Computed values

Calculations on trigonal Mn2MoS2Se4 [P3m1] with vdW-DF-cx (remark: doubtful: it includes the strain energy of another functional's geometry) yield a ΔHf of -0.59 eV per atom.